First-principles data

With PET-OMat-S+D3(BJ) (machine-learned potential), we obtain for Bi$_2$SeSCl$_2$ [Pmc2$_1$] (remark: doubtful: the cell and its end members may not have kept one structure) an excess enthalpy over a mechanical mixture of Pnma BiSCl and Pnma BiSeCl of 6.862 meV per atom.